Computed values

crystalline TiWC2 on amorphous HfO2 with 2 O/nm² between them | DFT-r2SCAN (remark: a learned potential made the glass) | Φ<sub>m</sub> of the separated electrode 5.148 eV | work of separation with slabs frozen at the interface geometry 3.314 J/m^2
crystalline TaAlC<sub>2</sub> in contact with HfO<sub>2</sub>, interfacial oxygen 4.5 nm⁻² | DFT-r2SCAN (remark: a learned potential made the glass) | Φ<sub>m</sub> of the separated electrode 5.279 eV
crystalline Nb<sub>3</sub>TaN<sub>4</sub> in contact with Al<sub>2</sub>O<sub>3</sub>, interfacial oxygen 2 nm⁻² | DFT-r2SCAN (remark: a learned potential made the glass) | Φ<sub>m</sub> of the separated electrode 4.752 eV | work of separation with slabs frozen at the interface geometry 2.839 J/m^2
largely disordered BeTi on amorphous ZrO2 with 7 O/nm² between them | DFT-r2SCAN (remark: a learned potential made the glass) | Φ<sub>m</sub> of the separated electrode 4.052 eV
largely disordered Al<sub>3</sub>Sr in contact with Al<sub>2</sub>O<sub>3</sub>, interfacial oxygen 4.5 nm⁻² | DFT-r2SCAN (remark: a learned potential made the glass) | Φ<sub>m</sub> of the separated electrode 2.867 eV
crystalline TaZrN2 on amorphous ZrO2 with 2 O/nm² between them | DFT-r2SCAN (remark: a learned potential made the glass) | Φ<sub>m</sub> of the separated electrode 4.814 eV | work of separation with slabs frozen at the interface geometry 4.392 J/m^2
Ca3Zr on amorphous Al2O3 | DFT-r2SCAN (remark: a learned potential made the glass) | Φ<sub>m</sub> of the separated electrode 2.778 eV
largely disordered LuPt on amorphous Al2O3 with 4.5 O/nm² between them | DFT-r2SCAN (remark: a learned potential made the glass) | Φ<sub>m</sub> of the separated electrode 3.859 eV
crystalline W<sub>3</sub>HfN<sub>4</sub> in contact with HfO<sub>2</sub>, interfacial oxygen 7 nm⁻² | DFT-r2SCAN (remark: a learned potential made the glass) | Φ<sub>m</sub> of the separated electrode 5.823 eV
crystalline Ru<sub>3</sub>Be in contact with Al<sub>2</sub>O<sub>3</sub>, interfacial oxygen 4.5 nm⁻² | DFT-r2SCAN (remark: a learned potential made the glass) | Φ<sub>m</sub> of the separated electrode 5.481 eV | work of separation with slabs frozen at the interface geometry 2.093 J/m^2
BiRu in contact with HfO<sub>2</sub> | DFT-r2SCAN (remark: a learned potential made the glass) | Φ<sub>m</sub> of the separated electrode 4.022 eV | work of separation with slabs frozen at the interface geometry 0.154 J/m^2
largely disordered AlTl in contact with ZrO<sub>2</sub>, interfacial oxygen 4.5 nm⁻² | DFT-r2SCAN (remark: a learned potential made the glass) | Φ<sub>m</sub> of the separated electrode 4.899 eV
MoOs on amorphous Al2O3 | DFT-r2SCAN (remark: a learned potential made the glass) | Φ<sub>m</sub> of the separated electrode 4.123 eV | work of separation with slabs frozen at the interface geometry 2.287 J/m^2
largely disordered Sc3Nb on amorphous Al2O3 with 2 O/nm² between them | DFT-r2SCAN (remark: a learned potential made the glass) | Φ<sub>m</sub> of the separated electrode 3.159 eV | work of separation with slabs frozen at the interface geometry 4.529 J/m^2
Ca<sub>3</sub>Zn in contact with HfSiO<sub>4</sub> | DFT-r2SCAN (remark: a learned potential made the glass) | Φ<sub>m</sub> of the separated electrode 2.706 eV
AuSb in contact with ZrO<sub>2</sub> | DFT-r2SCAN (remark: a learned potential made the glass) | Φ<sub>m</sub> of the separated electrode 4.602 eV | work of separation with slabs frozen at the interface geometry 0.299 J/m^2
crystalline IrW on amorphous Al2O3 | DFT-r2SCAN (remark: a learned potential made the glass) | Φ<sub>m</sub> of the separated electrode 4.966 eV | work of separation with slabs frozen at the interface geometry 2.584 J/m^2
crystalline Mo<sub>3</sub>Cd in contact with ZrO<sub>2</sub>, interfacial oxygen 4.5 nm⁻² | DFT-r2SCAN (remark: a learned potential made the glass) | Φ<sub>m</sub> of the separated electrode 5.211 eV | work of separation with slabs frozen at the interface geometry 2.699 J/m^2
crystalline NbTaN2 on amorphous HfO2 with 4.5 O/nm² between them | DFT-r2SCAN (remark: a learned potential made the glass) | Φ<sub>m</sub> of the separated electrode 6.368 eV
Ba3Ru on amorphous Al2O3 | DFT-r2SCAN (remark: a learned potential made the glass) | Φ<sub>m</sub> of the separated electrode 2.286 eV
largely disordered ReY in contact with HfO<sub>2</sub> | DFT-r2SCAN (remark: a learned potential made the glass) | Φ<sub>m</sub> of the separated electrode 2.940 eV | work of separation with slabs frozen at the interface geometry 4.251 J/m^2
largely disordered IrTi on amorphous Al2O3 with 7 O/nm² between them | DFT-r2SCAN (remark: a learned potential made the glass) | Φ<sub>m</sub> of the separated electrode 4.637 eV
Nb<sub>3</sub>Co in contact with ZrO<sub>2</sub> | DFT-r2SCAN (remark: a learned potential made the glass) | Φ<sub>m</sub> of the separated electrode 3.916 eV | work of separation with slabs frozen at the interface geometry 3.284 J/m^2
largely disordered Zr<sub>3</sub>Ir in contact with Al<sub>2</sub>O<sub>3</sub>, interfacial oxygen 7 nm⁻² | DFT-r2SCAN (remark: a learned potential made the glass) | Φ<sub>m</sub> of the separated electrode 3.888 eV
largely disordered HfPb in contact with Al<sub>2</sub>O<sub>3</sub>, interfacial oxygen 4.5 nm⁻² | DFT-r2SCAN (remark: a learned potential made the glass) | Φ<sub>m</sub> of the separated electrode 4.355 eV
crystalline Ta<sub>3</sub>Pt in contact with HfSiO<sub>4</sub>, interfacial oxygen 2 nm⁻² | DFT-r2SCAN (remark: a learned potential made the glass) | Φ<sub>m</sub> of the separated electrode 4.698 eV | work of separation with slabs frozen at the interface geometry 2.598 J/m^2
Pb<sub>3</sub>Tc in contact with Al<sub>2</sub>O<sub>3</sub> | DFT-r2SCAN (remark: a learned potential made the glass) | Φ<sub>m</sub> of the separated electrode 3.890 eV | work of separation with slabs frozen at the interface geometry 0.260 J/m^2
Sc<sub>3</sub>Nb in contact with HfO<sub>2</sub> | DFT-r2SCAN (remark: a learned potential made the glass) | Φ<sub>m</sub> of the separated electrode 3.143 eV | work of separation with slabs frozen at the interface geometry 4.008 J/m^2
In3Ir on amorphous Al2O3 | DFT-r2SCAN (remark: a learned potential made the glass) | Φ<sub>m</sub> of the separated electrode 4.014 eV | work of separation with slabs frozen at the interface geometry 0.484 J/m^2
Sc<sub>3</sub>Os in contact with ZrO<sub>2</sub> | DFT-r2SCAN (remark: a learned potential made the glass) | Φ<sub>m</sub> of the separated electrode 3.094 eV | work of separation with slabs frozen at the interface geometry 4.196 J/m^2
In<sub>3</sub>La in contact with Al<sub>2</sub>O<sub>3</sub> | DFT-r2SCAN (remark: a learned potential made the glass) | Φ<sub>m</sub> of the separated electrode 3.105 eV | work of separation with slabs frozen at the interface geometry 1.199 J/m^2
crystalline AlTi on amorphous ZrO2 with 7 O/nm² between them | DFT-r2SCAN (remark: a learned potential made the glass) | Φ<sub>m</sub> of the separated electrode 4.479 eV | work of separation with slabs frozen at the interface geometry 3.026 J/m^2